Within DD-RSH-CAM with spin-orbit coupling, triclinic K2GeSi6O15 [#2] is found to have a calculated excess of the smallest direct bandgap over the fundamental bandgap at the DD-RSH-CAM level of 0.32 eV.